First-principles data

compound, space group, method, formation energy per atom [eV per atom]
hexagonal CeYH2Cl4, P-6m2, r²SCAN+rVV10, -2.08
trigonal Ca2Mg12In7, P-3, DFT-r2SCAN, -0.22
tetragonal Sr5Pd2Ge, I4/mcm, DFT-r2SCAN, -0.55
monoclinic NaAgCuF5, C2/c, DFT-r2SCAN, -1.90
Na3LiTc2O6, C2/m, DFT-r2SCAN, -1.88
Rb2YMg3F12, R-3m, DFT-r2SCAN, -3.51
triclinic Ca(OH)I·4H2O, P-1, r²SCAN+rVV10, -1.33
ScHf2Cu4Si4, Immm, DFT-r2SCAN, -0.57
cubic Sr2TiRuO6, Fm-3m, DFT-r2SCAN, -2.77
Ta3NbZn8, P3m1, DFT-r2SCAN, -0.17
orthorhombic Ba4InO, Cmcm, r²SCAN+rVV10, -1.17
Zr3CoIr2Al3, P-62m, DFT-r2SCAN, -0.83